Computed values

compound  method  longest C-Si bond length within the adsorbate [Å]  Si-H bond length within the adsorbate [Å]
SiH(CH3)3 adsorbed on Ru(0001)  rev-vdW-DF2  1.90  1.50